{"formula": "HfO2", "sg": "Pca21", "case": "polar orthorhombic structure, axes b < c < a, in shear on (001) along [010], other stresses relaxed", "xc": "r2SCAN", "remark": "on a k-mesh that may miss the band edges", "calculated E_gap (shear strain = 0%) [eV]": 4.94, "calculated E_gap (shear strain = 1.4%) [eV]": 4.93, "calculated E_gap (shear strain = 3.5%) [eV]": 4.88, "calculated E_gap (shear strain = 7%) [eV]": 4.78, "calculated E_gap (shear strain = 8.8%) [eV]": 4.72, "calculated E_gap (shear strain = 10.5%) [eV]": 4.66}
{"formula": "InAs", "sg": "No. 216", "case": "isotropic in-plane tensile strain, (110) orientation, out-of-plane lattice spacing optimized", "xc": "HSE06 on r2SCAN geometries", "remark": "on a coarse k-mesh that may miss the band edges", "energy gap E_g at the strain of maximum r2SCAN stress [eV]": 0.00}
{"formula": "SrO", "sg": "Fm-3m", "case": "cleavage on the (100) plane, cut between atomic planes 2.58 Å apart, with Sr and O outermost on both sides", "xc": "r2SCAN", "remark": "on a k-mesh that may miss the band edges", "calculated band gap of the widely separated, unrelaxed cleaved halves [eV]": 3.09}
{"formula": "AlP", "sg": "No. 216", "case": "mode I cleavage on (100), cleaved between atomic layers 1.37 Å apart, one surface Al-terminated and the other P-terminated", "xc": "r2SCAN", "remark": "on a k-mesh that may miss the band edges", "calculated band gap at a rigid opening of 1.05 Å [eV]": 0.00, "calculated band gap at a rigid opening of 1.4 Å [eV]": 0.00, "calculated band gap at a rigid opening of 1.9 Å [eV]": 0.00, "calculated band gap at a rigid opening of 2.6 Å [eV]": 0.00, "calculated band gap at a rigid opening of 3.6 Å [eV]": 0.00}
{"formula": "AlAs", "sg": "No. 216", "case": "relaxed [111] tensile loading at a fixed hydrostatic pressure of −2 GPa, stress and strain measured from equilibrium at that pressure", "xc": "HSE06 on r2SCAN geometries", "remark": "on a coarse k-mesh that may miss the band edges", "energy gap E_g at the strain of maximum r2SCAN stress [eV]": 0.92}
{"formula": "GaN", "sg": "No. 186", "case": "(10-10) cleavage through a layer of substitutional Al on Ga sites, WZ phase, Al coverage of the plane 1.51 nm⁻² = 1 per 4 primitive surface cells, cell charge q = 0, interlayer distance at the cut 1.84 Å, both surfaces Ga–N terminated", "xc": "r2SCAN", "remark": "on a k-mesh that may miss the band edges", "calculated band gap at a rigid opening of 0.25 Å [eV]": 2.19, "calculated band gap at a rigid opening of 0.45 Å [eV]": 1.99, "calculated band gap at a rigid opening of 0.65 Å [eV]": 1.78, "calculated band gap at a rigid opening of 0.9 Å [eV]": 1.51, "calculated band gap at a rigid opening of 1.4 Å [eV]": 1.07, "calculated band gap at a rigid opening of 2.2 Å [eV]": 0.75}
{"formula": "BeO", "sg": "P63mc", "case": "wurtzite structure, in tension along [0001], other stresses relaxed", "xc": "HSE06 on r2SCAN geometries", "remark": "on a coarse k-mesh that may miss the band edges", "energy gap E_g at the strain of maximum r2SCAN stress [eV]": 8.21}
{"formula": "SnO2", "sg": "No. 136", "case": "rutile-type structure, uniaxial tension along [100], other stresses relaxed", "xc": "HSE06 on r2SCAN geometries", "remark": "past the first instability in r2SCAN; on a coarse k-mesh that may miss the band edges", "energy gap E_g at the strain of maximum r2SCAN stress [eV]": 2.23}
{"formula": "BP", "sg": "F-43m", "case": "in tension along [111], other stresses relaxed", "xc": "r2SCAN", "remark": "on a k-mesh that may miss the band edges", "calculated E_gap (tensile strain = 12.5%) [eV]": 1.09, "calculated E_gap (tensile strain = 15%) [eV]": 0.80, "calculated E_gap (tensile strain = 17.5%) [eV]": 0.55}
{"formula": "Pt2Si", "sg": "No. 139", "case": "freestanding nanowire (growth direction [110], diameter 0.65 nm), 12 atoms per unit cell, composition Pt8Si4", "xc": "RPBE on rescaled r2SCAN geometries", "remark": "partly reconstructed from the ideal cut", "calculated energy gap [eV]": 0.04}
{"formula": "AlN", "sg": "No. 186", "case": "(10-10) cleavage through a layer of substitutional Ca on Al sites, WZ phase, Ca coverage of the plane 1.62 nm⁻² = 1 per 4 primitive surface cells, cell charge q = 0, interlayer distance at the cut 1.79 Å, both surfaces Al–N terminated", "xc": "r2SCAN", "remark": "on a k-mesh that may miss the band edges", "calculated band gap at a rigid opening of 0.25 Å [eV]": 0.00, "calculated band gap at a rigid opening of 0.45 Å [eV]": 0.00, "calculated band gap at a rigid opening of 0.65 Å [eV]": 0.00, "calculated band gap at a rigid opening of 0.9 Å [eV]": 0.05, "calculated band gap at a rigid opening of 1.4 Å [eV]": 0.14, "calculated band gap at a rigid opening of 2.2 Å [eV]": 0.24}
{"formula": "Si", "sg": "Fd-3m", "case": "cleavage through a sheet of As on Si sites in the (111) plane, 3.9 As per nm² or 1 per 2 primitive cells of the plane, neutral cell, cut between atomic planes 2.36 Å apart, with As in the crystal before cleaving", "xc": "r2SCAN", "remark": "on a k-mesh that may miss the band edges", "calculated electronic gap (incl. any defect levels) [eV]": 0.00}